Simulation summary

Within DFT-PBEsol, the band of the rock of CH2 bonded to two C (mixed with the rock of CH3 bonded to C; one mode per cell) at the reacting site after the step O-H* + Ru(EtCp)(dmpd) → O-Ru(EtCp)* + Hdmpd (dmpd = 2,4-dimethylpentadienyl) on hydroxylated m-HfO2(-111) (2.3 terminal OH and 2.3 μ-OH per nm²) (in-plane cell area of 1.3 nm²) (remark: such values missed their lab check in r2SCAN+rVV10; the product may have lower forms) is found to have a harmonic wavenumber of 759 cm-1.
Within DFT-PBEsol, the band of the bend of CH bonded to two C and Ir (mixed with the C-C stretch of CH bonded to two C and Ir; the 5th highest in wavenumber of 6 such; 4 modes per cell) at the reacting site after the step RuCp2 → Ru(C5H5)* + C5H5* on Ir(111) + 1/4 ML O (fcc hollows, 2×2) (in-plane cell area of 1.0 nm²) (remark: such values missed their lab check in r2SCAN+rVV10; the product may have lower forms) is found to have an intensity-weighted centroid of the harmonic frequencies of 926 cm-1.
The band of the rock of CH3 bonded to N (the 3rd highest in wavenumber of 4 such; 2 modes per cell) at the reacting site after the step O-H* + SiMe2(NMe2)2 → O-SiMe(NMe2)2* + CH4 on α-cristobalite SiO2(101) slab bearing 4.9 single silanols (≡Si-OH) per square nanometer of surface (in-plane cell area of 1.6 nm²) was studied in rev-vdW-DF2 (remark: such values missed their lab check in r2SCAN+rVV10; the product may have lower forms), where its intensity-weighted centroid of the harmonic frequencies equals 1141 cm-1.
A gain peak (mostly the antisymmetric deformation of CH3 bonded to Si; the higher in wavenumber of 2 such) in the infrared difference spectrum (after less before, reacting groups only, field normal to the surface, 20 cm-1 line width) of the step SiMe3(NMe2) → SiMe3* + NMe2* on pristine (010) face of beta-Ga2O3 (in-plane cell area of 1.4 nm²) was studied in r²SCAN+rVV10 (remark: such values missed their lab check in r2SCAN+rVV10; the product may have lower forms), where its harmonic wavenumber equals 1467 cm-1.
The band of the bend of OH bonded to two Al and Ru (the higher in wavenumber of 2 such; one mode per cell) at the reacting site after the step Ru(chd)(CO)3 → Ru(chd)(CO)2* + CO (chd = 1,3-cyclohexadiene) on hydroxylated α-Al2O3(0001) surface with 15.3 bridging OH groups per nm² (in-plane cell area of 1.4 nm²) was studied in DFT-PBEsol (remark: such values missed their lab check in r2SCAN+rVV10; the product may have lower forms), where its harmonic wavenumber equals 1104 cm-1.
The band of the rock of CH3 bonded to Al (2 modes per cell) at the reacting site before the step O-AlMe(OiPr)* + H2O → O-Al(OH)(OiPr)* + CH4 (earlier: AlMe2(OiPr) monomer binds at O-H and loses Me as CH4) on amorphous InGaZnO4 surface model (OH coverage = 6.9 nm⁻²) (in-plane cell area of 1.2 nm²) was studied in rev-vdW-DF2 (remark: such values missed their lab check in r2SCAN+rVV10; one small patch, and a learned potential made the glass), where its intensity-weighted centroid of the harmonic frequencies equals 650 cm-1.
Within DFT-PBEsol, the band of the umbrella of GeH3 bonded to Si (2 modes per cell) at the reacting site after the step Ge2H6(g) → GeH3* + GeH3* (at two neighbouring top atoms (bare Si and bare Si)) on otherwise H-covered Si(111) (1.2 nm² cell) (remark: the product may have lower forms) is found to have an intensity-weighted centroid of the harmonic frequencies of 742 cm-1.
Within DFT-PBEsol, the band of the symmetric C-H stretch of CH3 bonded to Al (one mode per cell) at the reacting site after the step AlMe2(OiPr) → AlMe(OiPr)* + Me* on bare Mo(110) (1.1 nm² cell) (remark: such values missed their lab check in r2SCAN+rVV10; the product may have lower forms) is found to have a harmonic wavenumber of 2936 cm-1.
Within r²SCAN+rVV10, the band of the C-H stretch of CH3 bonded to C (the 2nd highest in wavenumber of 3 such; one mode per cell) at the reacting site after the step Cu(acac)2 → Cu(acac)* + acac* on Ru(0001) (clean) (in-plane cell area of 1.0 nm²) (remark: such values missed their lab check in r2SCAN+rVV10; the product may have lower forms) is found to have a harmonic wavenumber of 2688 cm-1, a Morse estimate of the anharmonic vibrational wave number of 2508 cm-1 and a harmonic freq. (deuterated, H → D) of 1963 cm-1.
Within DFT-r2SCAN, the Mn-B pair (Mn(Ga)–B(Ga)) in wurtzite gallium mononitride [P63mc, no. 186] (charge -1, C1 symmetry, local vibrational mode: the 2nd highest of 7) (remark: may lie within the host's longitudinal optical band) is found to have a harmonic wavenumber of 761 cm-1 and a harmonic vibrational frequency with the defect's ¹¹B replaced by ¹⁰B of 772 cm-1.
The band of the Hf-O stretch of O bonded to Hf and three La (mixed with the La-O stretch of O bonded to Hf and three La; one mode per cell) at the reacting site before the step O-HfCl3* + H2O → O-HfCl2(OH)* + HCl (earlier: HfCl4 binds at O-H and loses Cl as HCl) on hydroxylated hexagonal La2O3(0001), with 10.0 OH per nm² (1.2 nm² cell) was studied in DFT-PBEsol (remark: such values missed their lab check in r2SCAN+rVV10; one of several forms of this termination), where its harmonic wavenumber equals 637 cm-1.
Within rev-vdW-DF2, the band of the rock of CH3 bonded to C (mixed with the C-C stretch of CH3 bonded to C; the lower in wavenumber of 2 such; one mode per cell) at the reacting site after the step EtSH → SEt* + H* (EtSH dissociates at a bond to H) on W(110) (clean) (in-plane cell area of 1.1 nm²) (remark: such values missed their lab check in r2SCAN+rVV10; the product may have lower forms) is found to have a harmonic wavenumber of 942 cm-1.
The band of the Hf-Cl stretch of Cl bonded to Hf (one mode per cell) at the reacting site after the step HfCl4 → HfCl3* + Cl* on Rh(111) (clean) (in-plane cell area of 1.0 nm²) was studied in rev-vdW-DF2 (remark: such values missed their lab check in r2SCAN+rVV10; the product may have lower forms), where its harmonic wavenumber equals 360 cm-1.
The band of the rock of CH3 bonded to N (mixed with the rock of CH3 bonded to C; rock of CH2 bonded to C and N; the higher in wavenumber of 2 such; one mode per cell) at the reacting site after the step Ge-H* + Hf(NEtMe)4 → Ge-NEtMe* + HfH(NEtMe)3 on Ge(100)-(2×1), with one H on each dimer atom (1.3 nm² cell) was studied in DFT-PBEsol (remark: the product may have lower forms), where its harmonic wavenumber equals 1170 cm-1.
The band of the Si-N stretch of NH2 bonded to Si (mixed with the motion of the slab's own bonds; the higher in wavenumber of 2 such; one mode per cell) at the reacting site after the step N-H* + HfCl4 → N-HfCl3* + HCl on amorphous Si3N4 surface terminated with 4.3 NH2 and 4.3 NH groups per nm² (in-plane cell area of 1.2 nm²) was studied in r²SCAN+rVV10 (remark: such values missed their lab check in r2SCAN+rVV10; one small patch, and a learned potential made the glass; the product may have lower forms), where its harmonic wavenumber equals 914 cm-1 and its harmonic freq. (deuterated, H → D) equals 858 cm-1.
Within PBEsol at r²SCAN's lattice, the S-Na pair (S(O)–Na(Zn)) in wurtzite zinc monoxide [P63mc, no. 186] (charge +3, C1 but nearly Cs symmetry, local vibrational mode: the highest of 6 found about its light atoms) (remark: its lab check passed, but had no case like this; further local modes may be missing) is found to have a harmonic wavenumber of 755 cm-1.